{"formula": "MgHgSe2", "sg": "P1, No. 1", "case": "Sb substitutional on Hg (SbHg) (site 1 of 2), 1 in 8", "xc": "r2SCAN", "substitution energy [eV]": 1.29}
{"formula": "CuAl2-type Ta2Ni", "sg": "I4/mcm", "case": "Pt substituting for Ni, 1 in 8", "xc": "MS0", "remark": "doubtful: it includes the strain energy of another functional's geometry", "substitution energy [eV]": -0.87}
{"formula": "RbAuC2", "sg": "P4/mmm", "case": "Na substituting for Rb, 1 in 8", "xc": "HSE06", "substitution energy [eV]": 0.60}
{"formula": "pyrite-type platinum dinitride", "case": "chlorine at the platinum position, 1 in every 8 substituted", "xc": "N12", "substitution energy [eV]": 5.42}
{"formula": "AgFeZr2F11", "sg": "C2/m, No. 12", "case": "Sc substitutional on Zr (ScZr), 1 in 4", "xc": "WC", "remark": "doubtful: it includes the strain energy of another functional's geometry", "substitution energy [eV]": -0.44}
{"formula": "SrCaInN", "sg": "Cmcm, No. 63", "case": "Pb substitutional on Ca (PbCa), 1 in 8", "xc": "SevenNet-l3i5 (machine-learned potential)", "substitution energy [eV]": 1.81}
{"formula": "Ba2WO5", "sg": "Pnma, No. 62", "case": "Au substitutional on W (AuW), 1 in 4", "xc": "r2SCAN", "remark": "doubtful", "substitution energy [eV]": 11.63}
{"formula": "Mg3BN3", "sg": "P4/mmm", "case": "Be substituting for Mg (4-fold site), 1 in 12", "xc": "PBEsol", "substitution energy [eV]": 0.81}
{"formula": "RbTlIn2Cl4", "sg": "P2/m, No. 10", "case": "Cs substitutional on Rb (CsRb), 1 in 4", "xc": "LDA", "remark": "doubtful: it includes the strain energy of another functional's geometry", "substitution energy [eV]": 0.01}
{"formula": "Cu2PS4", "sg": "I-42m, No. 121", "case": "As substitutional on P (AsP), 1 in 8", "xc": "PBEsol", "substitution energy [eV]": 0.97}
{"formula": "D03 Fe3Ga", "case": "Os substitutional on Fe (OsFe) (next to 8 Fe), 1 in 24", "xc": "PET-OMat-S (machine-learned potential)", "substitution energy [eV]": 0.89}
{"formula": "ZrPdGe", "sg": "Pnma, No. 62", "case": "Sn substitutional on Ge (SnGe), 1 in 8", "xc": "HSE06", "substitution energy [eV]": 0.89}
{"formula": "TiCu3", "sg": "P63/mmc, No. 194", "case": "Mn substitutional on Cu (MnCu), 1 in 18", "xc": "PBEsol", "substitution energy [eV]": -0.35}
{"formula": "LaCoAl", "sg": "Pbcm, No. 57", "case": "Ir substitutional on Co (IrCo), 1 in 8", "xc": "r2SCAN-L", "remark": "doubtful: it includes the strain energy of another functional's geometry", "substitution energy [eV]": -1.52}
{"formula": "BaH2At", "sg": "Cm, No. 8", "case": "Se substitutional on At (SeAt) (22-fold site), 1 in 8", "xc": "r2SCAN", "substitution energy [eV]": 1.91}
{"formula": "Sr2MgIr4Sb3", "sg": "C222, No. 21", "case": "Pt substitutional on Ir (PtIr) (site 1 of 3), 1 in 12", "xc": "optB88-vdW", "remark": "doubtful: it includes the strain energy of another functional's geometry", "substitution energy [eV]": -0.55}